compound & symmetry & case & measured & theory & remark & formation energy [eV/atom] \\
\hline
K$_2$HgSiSSe$_3$ & Cm & - & - & MACE-MPA-0 (machine-learned potential) & - & -0.74 \\
Ta3Cr7FeAl & P3m1 & - & - & r²SCAN & - & 0.08 \\
Au$_2$CuP & P4/mmm & - & - & PET-MAD-S 1.6 (machine-learned potential) & - & 0.23 \\
SrTlAlSe$_4$ & P4/nbm & - & - & r²SCAN & - & -1.17 \\
FeZn & P4/mmm & - & - & SevenNet-l3i5 (machine-learned potential) & - & -0.05 \\
MnRu$_4$Ge$_3$ & I4/mmm & - & - & PBEsol & - & -0.25 \\
Ba5Sb2OS & P4/mmm & - & - & PBEsol & - & -1.64 \\
ScZrBi & P4/nmm & - & - & RPA@r²SCAN & doubtful: it includes the strain energy of another functional's geometry & -0.58 \\
BeAg2SnTe4 & P1 & - & - & r²SCAN & - & -0.20 \\
Nb$_3$Co$_4$Ge$_4$ & Immm & - & - & optB86b-vdW & doubtful: it includes the strain energy of another functional's geometry & -0.36 \\
WCo2Pt & I-4m2 & spins ferromagnetic & - & OFR2 & doubtful: it includes the strain energy of another functional's geometry & -0.12 \\
Ti$_4$Pd$_2$Si$_3$Ge & Amm2 & - & - & HSE06 & - & -0.83 \\
Sn2Pb13Si & P3m1 & - & - & PET-OMat-S (machine-learned potential) & - & 0.30 \\
V$_3$Cr$_4$ & R$\bar{3}$ & - & - & r²SCAN & doubtful: a missing or small moment may come from starting with too little spin, or none & 0.07 \\
InAsS$_3$Se & P1 & - & - & r²SCAN & - & -0.31 \\
Cr$_3$B$_4$ & Immm & - & formation enthalpy -0.4163 eV/atom (orthorhombic, 298 K) & LDA & doubtful: it includes the strain energy of another functional's geometry & -0.51 \\